Task: estimate the HSEsol result for Cs2PoI6 in I4/m.
Answer: calculated band gap 2.27 eV

Task: estimate the HSE06 hybrid DFT result for AlInAg₂O₄ in P3̄m1, trigonal (constrained to the Ag₂InGaO₄ lattice).
Answer: calculated band gap 2.02 eV

Task: estimate the MS-PBEl result for IrGe₂ in P6/mmm, hexagonal.
Answer: calculated band gap 0.00 eV

Task: estimate the HSE06 hybrid DFT result for NaAuP2 in Cm.
Answer: calculated band gap 0.65 eV

Task: estimate the HSE06+D3(BJ) result for Ga₃InTe₂S₂ in P3m1, trigonal (+2.25% [11̄00]/[112̄0] shear strain).
Answer: calculated band gap 0.59 eV

Task: estimate the vdW-DF3-opt2 result for Zn₃Ge in Pm3̄m, cubic.
Answer: calculated band gap 0.00 eV

Q: What does HSE12s give for TiCu₂As₂ in P3̄m1, trigonal?
A: The calculated band gap is 0.00 eV.

Task: estimate the HSE06 hybrid DFT result for Zn₄BeSTe₄ in I4̄, tetragonal.
Answer: calculated band gap 2.72 eV

Q: What does DFT-LDA give for ZrGeO4 in Cmmm (-1.5% biaxial strain in the (001) plane)?
A: The calculated band gap is 1.10 eV.

Task: estimate the DFT (PBEsol) result for CdBaOPo in P6₃mc, hexagonal.
Answer: calculated band gap 0.73 eV

Q: What does HSEsol give for InPd₃ in Pm3̄m, cubic (under uniaxial strain of +1.6% in the [110] direction)?
A: The calculated band gap is 0.00 eV.

Q: What does HSE12s give for GaPtPdTi in F4̄3m, cubic?
A: The calculated band gap is 0.00 eV.